DFT results

Q: What does HSE06 (partly with r2SCAN force constants) + T-matrix and Boltzmann transport give for Cu on Si's site in 4H-SiC in P63mc (4H polytype, hexagonal (h) Si site, charge -2, 1 unpaired electron, no free-carrier scattering, averaged over directions) (remark: the same calculation in r2SCAN missed its lab check on dopants that give free carriers; the defect's scattering is probably a little low; leaves out scattering by the defect's spin or reorientation; rough, as its electronic state depends on the k-points)?
A: The defect concentration for a 10% reduction in lattice thermal conductivity at 300 K is 1.4e+18 per cm³ and the defect concentration for a 50% reduction in lattice thermal conductivity at 300 K is 3.4e+19 per cm³.

Task: estimate the r2SCAN + T-matrix and Boltzmann transport result for W_Ge in rutile GeO2 in P42/mnm, No. 136 (charge +2, no free-carrier scattering, averaged over directions) (remark: this method missed its lab check on dopants that give free carriers; the defect's scattering is probably a little low).
Answer: defect concentration for a 10% reduction in lattice thermal conductivity at 300 K 1.5e+19 per cm³ and defect concentration for a 50% reduction in lattice thermal conductivity at 300 K 2.6e+20 per cm³